Calculations on SnF4 [#109] with DFT (r2SCAN) yield a lowest Γ-point phonon frequency excluding acoustic modes (imaginary reported as negative) of 35.60 cm⁻¹, an orientationally averaged electronic relative permittivity ε_r,∞ of 2.271, an isotropically averaged refractive index n(λ → ∞) of 1.507 and a birefringence n_∥ − n_⊥ relative to the optic axis of -0.050. With r2SCAN+D3(BJ), we obtain for Sr3Bi2Se4Te2 [#166] (using the Sr3Bi2S4Te2 cell parameters) a lowest Γ-point phonon frequency excluding acoustic modes (imaginary reported as negative) of 27.98 cm⁻¹.